Computed values

compound  symmetry  case  experimental value  theory  result
hexagonal MoU$_{2}$  -  -  -  LDA  formation energy per atom 0.03 eV per atom
hexagonal WTaAs$_{2}$  P-6m2, no. 187  -  -  r2SCAN+rVV10  atomic volume 16.6 Å³ per atom
trigonal Mg$_{3}$Ca$_{3}$LiNa$_{2}$Sb$_{2}$AsTe$_{3}$  P31m, no. 157  -  -  r2SCAN  G 24 GPa; E 59 GPa
GeAsTe  Pnna  temperature: 600, bands: hse06, carriers: electrons, doping: 19  -  r2SCAN's bands fitted to HSE06's (with spin-orbit coupling)  input bandgap (HSE06+SOC) 1.05 eV
rhombohedral SiSF$_{8}$  R3m, no. 160  -  -  rev-vdW-DF2  atomic volume 18.0 Å³ per atom
tetragonal SnFe$_{2}$S$_{4}$  P-42m, no. 111  -  -  r2SCAN  formation energy per atom -0.50 eV per atom
hexagonal OsRe$_{2}$C  P-6m2, no. 187  -  -  PBEsol  formation energy per atom -0.07 eV per atom
cubic In$_{2}$IrLi  Fm-3m, no. 225  -  -  r2SCAN+rVV10, from the Fermi surface  mean plasma frequency 7.18 eV
hexagonal Ge$_{4}$Mo$_{3}$N$_{9}$  P6$_{3}$/mmc, no. 194  -  -  r2SCAN  D$_{calc}$ 6.48 g/cm^3; energy relative to competing phases 50 meV/atom; cohesion energy 5.05 eV per atom; density of states at the Fermi level 0.10 per eV per atom
rhombohedral VCrNi$_{2}$O$_{6}$  R3, no. 146  -  -  r2SCAN+U  atomic volume 9.7 Å³ per atom
tetragonal Zn$_{2}$BeNb$_{5}$  I4/mcm, no. 140  -  -  r2SCAN  D$_{calc}$ 7.87 g/cm^3; energy relative to competing phases 50 meV/atom; cohesion energy 4.94 eV per atom; density of states at the Fermi level 0.77 per eV per atom
ZnAuSCl  Pmc21  -  -  HSEsol  static dielectric constant 6.1
tetragonal Re$_{4}$CaSi$_{2}$  P4$_{2}$/mnm, no. 136  -  -  Meep, on r2SCAN  contrast for dense lines and spaces on the mask 94.8 %; mask ΔBF between two pitches 6.7 nm
monoclinic GaIn$_{8}$Ag$_{3}$(20-1)  C2, no. 5  -  -  PBEsol  surface energy per unit area 0.68 J/m²
orthorhombic AuPt$_{2}$ZrHfYSb$_{4}$  I2$_{1}$2$_{1}$2$_{1}$, no. 24  -  -  an independent-particle absorption spectrum (r2SCAN, shifted to HSE06's gap)  calculated blueshift of the optical absorption onset from the electronic band gap 0.19 eV; birefringence (λ = 589 nm) 0.543; refractive index at 589 nm 4.93
monoclinic Sn$_{2}$Hf$_{3}$Ga$_{4}$O$_{16}$  C2/m, no. 12  -  -  r2SCAN  G 80 GPa; E 209 GPa
rhombohedral InScNa$_{2}$S$_{4}$  R-3m, no. 166  -  -  TASK  calculated E$_{g}$^dir − E$_{g}$ (TASK) 0.29 eV
orthorhombic Ti$_{2}$AgGdO$_{6}$  Pmc2$_{1}$, no. 26  -  -  r2SCAN  max. atomic moment 6.87 μ_B; J$_{s}$ 0.00 T; magnetic energy difference ΔE = E$_{other}$ − E$_{FM}$ (lowest-energy other order) -1 meV per magnetic atom
cubic GaZnTa$_{4}$C(331)  F-43m, no. 216  -  -  r2SCAN  surface energy per unit area 2.62 J/m²
W5ReC6  P-62m  (11-20) surface  -  r2SCAN  surface energy per unit area 3.86 J/m²
YCo4Sn3Sb9  R3  -  -  r2SCAN  magnetization M 0.00 μB per atom
rock-salt SnS  Fm-3m  -  -  r2SCAN, with independent particles  extinction coefficient k of the film at 365 nm 3.42; n$_{film}$(365 nm) 2.36
tetragonal Ta$_{2}$HfN  P4/nmm, no. 129  -  -  r2SCAN, intrinsic part, bands filled at 300 K  r²SCAN intrinsic SHC for a spin current polarized along its flow direction 216 ħ/e S/cm; spin-Hall conductivity (SHC) at the r²SCAN level -584 ħ/e S/cm
hexagonal TaNaO$_{2}$  P6$_{3}$/mmc, no. 194  -  -  r2SCAN  formation energy per atom -2.46 eV per atom
rhombohedral Mg$_{2}$La$_{8}$P$_{3}$S$_{6}$  R-3m, no. 166  wavelength: 555, thickness: 200  -  PBEsol, from the optical spectrum  plasma frequency of the conduction electrons 3.42 eV
orthorhombic TaK$_{2}$CsTe$_{4}$  Pnma, no. 62  -  -  r2SCAN+rVV10  G 8 GPa; E 20 GPa
W2ReC3  P-62c  -  -  PBEsol  formation energy per atom -0.16 eV per atom
trigonal ZnCdSrSb$_{2}$  P3m1, no. 156  -  -  r2SCAN  bulk elastic modulus 44 GPa
hexagonal Rh$_{9}$La$_{3}$SiB$_{5}$  P-62m, no. 189  spin-orbit: if heavy  -  anisotropic Eliashberg theory in r2SCAN  T$_{c}$ (anisotropic Eliashberg, r2SCAN, any SOC correction included) 4.4 K
zinc-blende CdS  F-43m  -  CdS (P63mc): bulk modulus = 59 GPa  r2SCAN  bulk elastic modulus 60 GPa
triclinic Ga$_{2}$GeO$_{5}$  P-1, no. 2  -  -  HSE06  magnetization M 0.00 μB per atom
orthorhombic scandium monocarbide  Pmmn, no. 59  -  -  isotropic Eliashberg theory in r2SCAN  isotropic Eliashberg T$_{c}$ (r2SCAN) 4.4 K